Formula  Space group  Functional  Remark  Energy per atom referenced to the orthorhombic Cmmm polymorph (form 1) [meV atom⁻¹]
MgZnO2  P3m1, trigonal  PBE  doubtful: it includes the strain energy of another functional's geometry  -22.21